DFT results

As measured, Pd (Fm-3m) has a bulk modulus of 180.8 GPa (fcc). With SevenNet-0 (machine-learned potential), we obtain for Pd (Fm-3m) a bulk modulus of 164 GPa.
Calculations on the tetragonal ScTaMnCo (110) surface (#99) (d_slab = 10.8 Å) with r2SCAN meta-GGA (remark: doubtful) yield a work function of 4.24 eV.
Calculations on a selenium dopant on a tellurium site (Se_Te) in a sheet of CuTe (site fraction 1/16) with r2SCAN meta-GGA yield a density of states within about 0.4 eV of the Fermi level of 0.356 states/eV per atom.
Calculations on orthorhombic Cd3Ag3In2 (#69) with r2SCAN+D3(BJ)-ATM yield a density of states within about 0.4 eV of the Fermi level of 0.304 states/eV per atom and an energy of mixing from Ag3In and Cd3In in the Pm-3m structure of 10.54 meV/atom.
With r2SCAN+D3(BJ), we obtain for an isolated sheet of monoclinic ZrSnS4 (#10) (layer count 1) an electron affinity of 6.25 eV.
Calculations on the (11-20) surface of CuPt-ordered InGaAs2 (R3m) (8.3 Å film) with PBE+D3(BJ) yield an electron affinity of 3.91 eV.
With PBE+D4, we obtain for the rhombohedral LiAlS2 (11-20) surface (#160) (d_slab = 9.5 Å) an ionization potential of 5.94 eV.
Calculations on hexagonal Ag4BC3 (#187) with r2SCAN meta-GGA yield a formation energy of 0.75 eV/atom.
With PET-MAD-S 1.6 (machine-learned potential), we obtain for LiCu3 (I4/mmm) a volume of 11.5 Å³/atom.
Calculations on a phosphorus dopant on a tellurium site (P_Te) (site 1 of 4) in triclinic MoTe4Br (#2) (site fraction 1/16) with r2SCAN+D3(BJ) yield a lattice constant a of 6.875 Å, a lattice constant b of 7.733 Å, a lattice constant c of 7.871 Å, a mean distance from the doped site to its 4 nearest neighbours of 2.648 Å and a change in volume per atom of -2.006 %.
With revPBE+D3(BJ), we obtain for the tetragonal GaAl4P5 (100) surface (#119) (d_slab = 3.9 Å) (remark: doubtful: it includes the strain energy of another functional's geometry) a surface energy of 1.05 J/m2.
With GGA-PBE, we obtain for monoclinic Ni2GeSi (#4) a formation energy of -0.27 eV/atom.
With r2SCAN meta-GGA, we obtain for the tetragonal Ca2Au2Pb (100) surface (#127) (d_slab = 4.0 Å) (remark: doubtful: it includes the strain energy of another functional's geometry) a surface energy of 0.84 J/m2.
With GGA-PBE, we obtain for a slab model of the (100) surface of CaN2 (thickness ≈ 9 Å) a lattice constant a of 3.614 Å, a lattice constant b of 5.965 Å, a mean distance to the nearest neighbour of 1.625 Å and a height between the outermost atoms of 7.415 Å.
Measurements on ZrO2 (monoclinic, P21/c) find a mean surface energy of 2.9 J/m² (surface enthalpy, hydrated surface, averaged over facets, calorimetry on nanoparticles). With rigid-ion Morse (force field), we obtain for the anatase-type ZrO2 (001) surface (d_slab = 10.7 Å) a surface energy of 1.69 J/m2.
Calculations on neutral antisite aluminum on the boron sublattice (Al_B) in tetragonal AlBN2 (#115) (32-atom host supercell, chemical potentials taken from the elemental phases) with GGA-PBE yield a formation energy of -1.14 eV.
With GGA-PBE, we obtain for rhombohedral La2AlGaO6 (#148) (remark: doubtful) a hole mass (harmonic mean over directions) of 1.671 m_e.
Experiment gives TiGe2 (Fddd) a band gap of 0 eV (metallic, no gap). With GGA-PBEsol, we obtain for TiSi2-type TiGe2 a calculated band gap of 0.00 eV.
Calculations on a slab model of the (10-10) surface of InP (t ≈ 10 Å, outermost P atoms replaced with As) with GGA-PBE yield a work function of 5.14 eV.
When undoped CdS (wurtzite, P63mc) is measured, the band gap is 2.42 eV (at Γ). With PBE0@PBE, we obtain for Se substituting for S in wurtzite CdS (P63mc) (1 in 18) a calculated widest gap near the Fermi level of 2.926 eV and a calculated gap between filled and empty levels of 2.926 eV.
Calculations on an isolated sheet of MgMnZn2Cl8 with r2SCAN+rVV10 yield a largest spin moment on one atom of 4.451 μB.
Calculations on the orthorhombic InGaAlP3 (010) surface (#44) (d_slab = 6.0 Å) with GGA-PBE yield a surface energy of 0.77 J/m2.
With PBE+D3(BJ), we obtain for an isolated sheet of rhombohedral ZnSiS3 (#160) (2 monolayers) (remark: doubtful) a work function of 6.38 eV.
Calculations on a sheet of PdTaNbS6 (Cm) (2 layers) with r2SCAN+rVV10 yield a work function of 5.62 eV.
With RPBE+D3, we obtain for a neutral sulfur-site vacancy (V_S) (next to 3 Sb) in monoclinic BiSb3S2Te4 (#8) (30-atom host supercell, chemical potentials taken from the elemental phases) (remark: doubtful: it includes the strain energy of another functional's geometry) a formation energy of 1.40 eV.
With r2SCAN+rVV10, we obtain for the monoclinic TlBS3 (010) surface (#14) (d_slab = 5.9 Å) an electron affinity of 2.46 eV.
With PET-MAD-S 1.6 (machine-learned potential), we obtain for monoclinic Pb6Se2STe3 (#8) a shear modulus (Hill average) of 21.84 GPa, a Young's modulus (Hill average) of 55.98 GPa, a highest zone-centre vibration of the computed cell of 168.2 cm⁻¹, an energy of mixing from Pb2SeTe and Pb2STe in the Cm structure of -0.736 meV/atom, a Poisson's ratio (Hill average) of 0.281 and a longitudinal speed of sound in a polycrystal of 3.015 km/s.
With Stillinger-Weber (force field), we obtain for Cd12Se9TeS2 (Cm) a transverse speed of sound in a polycrystal of 2.364 km/s and an elastic Debye temperature of 258.4 K.
As measured, CdO (Fm-3m) has a mean surface energy of 0.5 J/m² (rough surface enthalpy from heat of dissolution of powder, heat of solution calorimetry). With r2SCAN meta-GGA, we obtain for the cubic CdO (001) surface (#225) (d_slab = 11.9 Å) (remark: doubtful: it includes the strain energy of another functional's geometry) a surface energy of 0.82 J/m2.
With PET-OMat-S (machine-learned potential), we obtain for monoclinic Sn4S5TeSe2 (#8) a shear modulus (Hill average) of 21.35 GPa, a Young's modulus (Hill average) of 53.29 GPa, a highest zone-centre vibration of the computed cell of 292.4 cm⁻¹, an energy of mixing from Sn4S5Se3 and Sn4S5Te3 in the R3m structure of 5.093 meV/atom, a Poisson's ratio (Hill average) of 0.248 and a longitudinal speed of sound in a polycrystal of 3.639 km/s.
With GGA-PBE, we obtain for a gallium dopant on a silicon site (Ga_Si) (site 3 of 4) in tetragonal SnSi7 (#115) (site fraction 1/28) a substitution energy of 0.41 eV.
With GGA-PBEsol, we obtain for the trigonal PtNiCuAl2 (11-20) surface (#156) (d_slab = 8.1 Å) a surface energy of 1.69 J/m2.